{"compound": "WRh₂", "space_group": "I4/mmm", "method": "AM05", "electronic DOS in a window of about ±0.2 eV centered on the Fermi energy [states/eV per atom]": 0.704, "average band velocity magnitude at EF [10⁵ m/s]": 5.692}
{"compound": "Mg₄CeNdSi₄", "space_group": "I4/mmm", "method": "optB88-vdW+U", "electronic DOS in a window of about ±0.2 eV centered on the Fermi energy [states/eV per atom]": 2.161, "spin polarisation of the electronic states near the Fermi level [%]": 71.20, "maximum local spin moment [μB]": 1.864}
{"compound": "Pb2Cd2SeTe3", "space_group": "I4/mmm", "method": "r2SCAN meta-GGA", "electronic DOS in a window of about ±0.2 eV centered on the Fermi energy [states/eV per atom]": 0.217}
{"compound": "Cu3AuSn6", "space_group": "R-3m", "system": "-1% uniaxial strain along [0001]", "method": "DFT (PBEsol)", "electronic DOS in a window of about ±0.2 eV centered on the Fermi energy [states/eV per atom]": 0.405, "strain energy Es [meV per atom]": 0.462, "uniaxial stress (+ tensile, − compressive) [GPa]": -0.785}
{"compound": "Cu6In2SnSb", "space_group": "Pmm2", "system": "on the lattice of Ni6In2SnSb", "method": "optB86b-vdW", "electronic DOS in a window of about ±0.2 eV centered on the Fermi energy [states/eV per atom]": 0.291}
{"compound": "MnAl₂B₂", "space_group": "P4/mbm", "method": "r2SCAN meta-GGA", "electronic DOS in a window of about ±0.2 eV centered on the Fermi energy [states/eV per atom]": 0.375, "spin polarisation of the electronic states near the Fermi level [%]": -61.55, "G_Hill [GPa]": 89.88, "Young's modulus (Voigt–Reuss–Hill average) [GPa]": 229.8, "elastic modulus C11 [GPa]": 405.3, "elastic modulus C12 [GPa]": 82.31}
{"compound": "EuLiP", "space_group": "P6₃/mmc", "method": "SCAN+rVV10", "electronic DOS in a window of about ±0.2 eV centered on the Fermi energy [states/eV per atom]": 1.159, "spin polarisation of the electronic states near the Fermi level [%]": 100, "maximum local spin moment [μB]": 6.628}
{"compound": "Ti₅Al₂C₃", "space_group": "R-3m", "system": "-2% biaxial strain in the (11-20) plane", "method": "HSE06 hybrid DFT", "electronic DOS in a window of about ±0.2 eV centered on the Fermi energy [states/eV per atom]": 0.226}
{"compound": "Sr2HfSnSe6", "space_group": "P4mm", "method": "optPBE-vdW", "electronic DOS in a window of about ±0.2 eV centered on the Fermi energy [states/eV per atom]": 0.424}
{"compound": "MnB₄", "space_group": "Pnnm", "system": "+3% biaxial strain in the (100) plane, other dimensions held", "method": "AM05", "electronic DOS in a window of about ±0.2 eV centered on the Fermi energy [states/eV per atom]": 0.183, "spin polarisation of the electronic states near the Fermi level [%]": -22.85, "maximum local spin moment [μB]": 0.595}
{"compound": "Pu₂Pt₂In", "space_group": "P4/mbm", "method": "HSE06 hybrid DFT", "remark": "not the ground state", "electronic DOS in a window of about ±0.2 eV centered on the Fermi energy [states/eV per atom]": 0.498, "spin polarisation of the electronic states near the Fermi level [%]": 6.06, "maximum local spin moment [μB]": 4.777}
{"compound": "NaHg", "space_group": "Pm-3m", "method": "r2SCAN meta-GGA", "electronic DOS in a window of about ±0.2 eV centered on the Fermi energy [states/eV per atom]": 0.408, "average band velocity magnitude at EF [10⁵ m/s]": 10.73, "relative energy E_rel (reference: Cmcm structure) [meV per atom]": 8.57}
{"compound": "Ta₄Ga₃Al", "space_group": "Pmm2", "system": "+1.5% uniaxial strain along [001], other dimensions held", "method": "r2SCAN meta-GGA", "electronic DOS in a window of about ±0.2 eV centered on the Fermi energy [states/eV per atom]": 0.226, "strain energy Es [meV per atom]": 3.372, "uniaxial stress (+ tensile, − compressive) [GPa]": 4.250}
{"compound": "Ca₂Co₂CuO₅", "space_group": "Amm2", "system": "+2% biaxial strain in the (001) plane", "method": "v2-sregTM", "remark": "doubtful: the result may owe much to the strain of another method's geometry", "electronic DOS in a window of about ±0.2 eV centered on the Fermi energy [states/eV per atom]": 0.310, "spin polarisation of the electronic states near the Fermi level [%]": -37.33, "maximum local spin moment [μB]": 1.656}
{"compound": "Pt2Ni2CuRu3", "space_group": "I4mm", "method": "WC", "electronic DOS in a window of about ±0.2 eV centered on the Fermi energy [states/eV per atom]": 1.453}
{"compound": "Pd7Pb", "space_group": "Fm-3m", "system": "at 4 GPa", "method": "r2SCAN meta-GGA", "electronic DOS in a window of about ±0.2 eV centered on the Fermi energy [states/eV per atom]": 1.147}